## amorphous In-Ga-Zn oxide (In:Ga:Zn = 2:3:1), O atom (bonded to 1 In and 2 Ga at 1.84 to 2.14 Å), defect-free, quenched sample 8
r2SCAN meta-GGA results
remark: such values missed their lab check; a learned potential made the glass
¹⁷O quadrupolar coupling constant C_Q: 5.42 MHz
quadrupolar asymmetry parameter ηQ: 0.09

## the aqueous cleavage of the Si-O bond of Si-OH at a corner of the cube Si8O12, whose other corners bear H (a cluster model of SiO2) by water, 3 further explicit waters, in pure water, associative path
ωB97M-V/C-PCM//B3LYP-D4 results
remark: this method missed its lab check
Gibbs energy ΔG of the post-reactive complex relative to the reactants at infinite separation (25 °C): 18.2 kJ mol⁻¹

## amorphous Ga2O3, O atom (bonded to 3 Ga at 1.81 to 1.91 Å), defect-free, quenched sample 8
HSE06 on r²SCAN geometries results
remark: such values missed their lab check; a learned potential made the glass
¹⁷O quadrupolar coupling constant C_Q: 6.25 MHz

## trigonal Nb2N (diniobium nitride) (P-31m), Pd diffusing by the vacancy mechanism, Nb-site species + V_Nb pair, chemical-potential range cut off by elemental precipitation or spontaneous vacancies, stability against other compounds not imposed
r2SCAN meta-GGA results
remark: this method missed its lab check; diffusion in real samples may be far faster
Nb-rich activation energy for diffusion via equilibrium vacancies: 5.81 eV
N-rich activation energy for diffusion via equilibrium vacancies: 4.24 eV

## aqueous cleavage of the Si-H bond of SiH-H on an edge of a ten-atom cage cut from silicon and capped with H, as on a (100) face (a cluster model of silicon) by F⁻ with NH4⁺, 3 additional explicit water molecules, 1 M preassociated etchant, direct pathway without adduct formation
r²SCAN-D4/SMD//B3LYP-D4 results
remark: this method missed its lab check
complexation free energy at 25 °C (reactant complex minus separated reactants): 28.9 kJ mol⁻¹
transition-state Gibbs energy with respect to the separated reactants at 25 °C (Si-F bond forming, Si-H bond breaking, hydrogen transfer): 86.6 kJ mol⁻¹
Gibbs energy ΔG of the post-reactive complex relative to the reactants at infinite separation (25 °C): -15.3 kJ mol⁻¹

## [Co(C5H7O2)(OH)(H2O)3]⁺ in aqueous solution, octahedral, singlet, ligand bound by 2 carbonyl O; ligand, in any protonation state: acetylacetonate
B3LYP-D4/C-PCM with no outer waters results
shortest bond length from Co to the ligand's carbonyl O: 1.858 Å
longest bond length from Co to the ligand's carbonyl O: 1.863 Å
d(Co–OH): 1.844 Å
shortest cobalt–water bond length: 1.974 Å
longest Co–OH2 bond length: 2.005 Å

## amorphous Ga-Zn oxide (Ga:Zn = 5:1), Ga atom (bonded to 5 O; 3.45 Å from the defect) at an O vacancy with one H 2.1 Å away (charge -1; as H on metal; the missing O was bonded to 3 Ga; the metals nearest to the vacant site are Ga at 1.5 Å, Ga at 1.7 Å, Ga at 2.5 Å, Ga at 3.5 Å and Zn at 3.5 Å)
r2SCAN meta-GGA results
remark: such values missed their lab check; a learned potential made the glass; metals trap two of the electrons
gallium-71 quadrupolar coupling C_Q: 10.7 MHz
quadrupolar asymmetry parameter ηQ: 0.84

## alpha-alumina, Zn-on-Al substitution paired with a Zr-on-Al substitution, charge +1, spin 1/2, about C1 symmetry, nucleus: Zr with 6 O at 1.96 to 2.19 Å, part of the defect, 4.28 Å from the atom with the most spin
HSE06 hybrid DFT results
⁹¹Zr quadrupole coupling constant CQ: -32.8 MHz
electric field gradient asymmetry parameter: 0.36
N↑ − N↓ in the atom's Voronoi cell: -0.001 electrons
Nd↑ − Nd↓ in the atom's PAW sphere: -0.001 electrons

## bare monoclinic HfO2(001), surface Hf atom (bonded to 5 O, and to F of the adsorbate; 0.9 Å below the adsorbate-free surface's top heavy atom; one of 3 alike) beside reacted ClF3 (split into ClF (on O) and 2 × F (on Hf)), coverage 0.95 per nm²
HSE06 ΔSCF on r²SCAN+rVV10 geometries results
remark: its lab check passed, but had no case like this; the surface is metastable, as it has a lower form; its calibration, in a metal, may not carry over; other products may be lower; less sure for a transition metal in a compound
binding energy Eb of the hafnium 4f7/2 level with respect to the vacuum level of the surface without adsorbates (calibrated to one measured line): 22.28 eV

## gaseous La(allyl)3, name: tris(allyl)lanthanum
binary-encounter-Bethe (BEB) theory on Hartree-Fock orbitals with an ωB97M-V threshold results
remark: not checked against measurements
total electron impact ionisation cross-section at 50 eV: 27.1 Å²
total electron impact ionisation cross-section at 70 eV: 28.2 Å²
total electron impact ionisation cross-section at 100 eV: 27.1 Å²
total electron impact ionisation cross-section at 200 eV: 21.1 Å²
total electron impact ionisation cross-section at 500 eV: 12.2 Å²
total electron impact ionisation cross-section at 1000 eV: 7.36 Å²

## clean (100)-oriented TiN surface, I atom (bonded to Ti of the surface) of reacted HI (split into I (on Ti) and H (on Ti)), surface coverage 0.86 nm⁻²
r²SCAN on r²SCAN+rVV10 geometries results
remark: other products may be lower
ground-state partial charge on I from Bader analysis: -0.65 e
final-state partial charge on I from Bader analysis, including the charge of the core hole: -0.01 e
Bader electrons gained by the adsorbate upon core-hole creation (overestimates the charge transfer): 0.36

## Cl transfer to the surface (SiCl4* → SiCl3* + Cl*) on the Si-terminated CoSi2(111) slab with a preadsorbed Co layer of 5.4 atoms nm⁻², 1.12 nm² of surface per periodic cell
RPBE//rev-vdW-DF2 results
remark: the program warned about an electronic state; the saddle is mainly another motion than the bond's breaking; it binds differently on the clean surface
ΔΔE_TS (covered − clean, each vs. gas phase): -1.20 eV

## 3C-silicon carbide, Sn-on-C substitution, q = +2, 2 unpaired spins, without phonon-carrier scattering
r²SCAN + T-matrix and Boltzmann transport results
remark: this method missed its lab check on dopants that give free carriers; the defect's scattering is probably a little low; leaves out scattering by the defect's spin or reorientation; may not be converged in the phonon mesh; rough, as it's largely extrapolated to long waves; rough, as its electronic state depends on the k-points
lattice part of the thermal conductivity at 300 K with 1 × 10²¹ defects per cm³: 47.1 W/m·K

## Si (silicon), substitutional In paired with interstitial Co, charge 0, spin 1, about C3v symmetry, nucleus: Si with 4 Si at 2.35 to 2.36 Å, 4.51 Å from the atom with the most spin, mean of 3 alike
HSE06 hybrid DFT results
N↑ − N↓ in the atom's Voronoi cell: 0.005 electrons
local s-channel spin population (PAW-sphere projection): 0.001 electrons
p contribution to the site's PAW-sphere spin magnetisation: 0.002 electrons

## Cr substituting for Al at the Σ3 (111)[1-10] symmetric tilt grain boundary in CsCl-type RuAl, one solute atom per 0.62 nm²
r2SCAN meta-GGA results
remark: not checked against measurements; the fracture surfaces are metastable
Rice-Wang strengthening energy per solute atom (positive = strengthening, negative = embrittling), solute in its most stable site on either fracture surface: -0.36 eV
change in ideal work of separation per area, solute in its most stable free-surface site on either side: -0.09 J m⁻²
FS segregation energy of the solute from a substitutional site in bulk RuAl, minimum-energy site on either fracture surface (negative = bound): -0.30 eV

## the reaction SiCl4* → SiCl3* + Cl* on Ni/Si-terminated NiSi(111) precovered with 1.3 iPr-amd per nm², 1.54 nm² cell, iPr-amd: N,N'-diisopropylacetamidinate
optB88-vdW//rev-vdW-DF2 results
remark: the same calculation in rev-vdW-DF2 missed its lab check on clean surfaces' barriers; DFT didn't follow the whole path
Ea from the adsorbed reactant: 0.49 eV
ETS relative to the gas-phase reactant: -0.16 eV

## bare Cu2O(111), Si atom (in H8NSi3; bonded to 3 H and N) of reacted trisilylamine (split into H8NSi3 (on Cu and O) and H (on Cu)), coverage 0.81 per nm²
HSE06 ΔSCF on r²SCAN+rVV10 geometries results
remark: its lab check passed, but had no case like this; another termination may be more stable; the surface is metastable, as it has a lower form; other products may be lower
binding energy Eb of the silicon 2p3/2 level with respect to the vacuum level of the surface without adsorbates (calibrated to one measured line): 106.57 eV

## indium zinc oxide (amorphous, 2 In per 1 Zn), O atom (bonded to 3 In and 1 Zn; 3.86 Å from the defect) at an O vacancy holding two H (charge 0; as two H on metals; the missing O was bonded to 4 In; nearest metals In at 1.7 Å, In at 2.4 Å, In at 2.4 Å, In at 2.8 Å and Zn at 3.7 Å)
HSE06 on r²SCAN geometries results
remark: such values missed their lab check; a learned potential made the glass; includes a lasting rearrangement of the glass
¹⁷O quadrupolar coupling constant C_Q: 3.68 MHz

## GaN (gallium nitride), Mn-on-Ga substitution paired with a missing N atom, charge +3, spin 2, about Cs symmetry, nucleus: Ga with 4 N at 1.92 to 1.99 Å, 3.13 Å from the atom with the most spin, mean of 2 alike
DD-PBE0 on HSE06 geometries results
remark: the isotropic part lacks core polarization
gallium-69 contact hyperfine constant: 9.31 MHz
b(⁶⁹Ga) (axial hf term, A∥ = a + 2b): 0.67 MHz

## O-site F in amorphous Ga-Zn mixed oxide ([Ga]:[Zn] = 1:2), per-site values, averaged
HSE06 hybrid DFT results
remark: a learned potential made the glass; not checked against measurements; some of its traps are shallow in r2SCAN, and may ionise in a larger cell
(1−/1+) thermodynamic transition level below the conduction band edge: -0.36 eV

## bare Mo(110) surface, band of the bend of CH bonded to two C and Mo (the lower in wavenumber of 2 such; one mode per cell) at the reacting site after the step RuCp2 → Ru(C5H5)* + C5H5*, cell covering 1.1 square nanometres
r²SCAN+rVV10 results
remark: not checked against measurements; the product may have lower forms
IR intensity per cell with the field normal to the surface: 2.3 km/mol

## SnO2 (rutile, P4₂/mnm, clean (110) surface), ligand transfer O* + Hacnac → O-H* + acnac* (acnac = 4-iminopent-2-en-2-olate), which hands acnac to a top Sn atom (originally bonded to 5 O), simulation cell with a 1.29 nm² cross-section parallel to the surface
rev-vdW-DF2//r²SCAN+rVV10 results
remark: not checked against measurements; sensitive to the slab's thickness
binding energy of the reactant on the surface before reaction (negative if bound): -2.26 eV
energy of the product relative to the separated reactants: -2.41 eV

## anatase TiO2 (I41/amd), Fe on Ti's site, net spin 3 μB at charge +1 and 4 μB at charge 0
DD-r²SCAN results
remark: the same atoms are lower as another defect; such values missed their lab check
full width at half maximum of the emission band at 0 K for electron capture at charge +1: 0.67 eV

## NH4⁺-assisted cleavage by F⁻ of the Si–Ge bond in a SiH2(OH)-GeH3 cluster representing SiGe in water, microsolvated by 3 additional H2O, c(preassociated etchant) = 1 mol/L, associative path
ωB97M-V/C-PCM//B3LYP-D4 results
remark: this method missed its lab check; ωB97M-V's barriers for Ge and SiGe are far above those from measured etch rates
ΔG‡(25 °C, largest rise from reactants or any earlier minimum): 39.7 kJ mol⁻¹
log₁₀(k_TST/s⁻¹) per bond (25 °C, [preassociated etchant] = 1 M): 5.8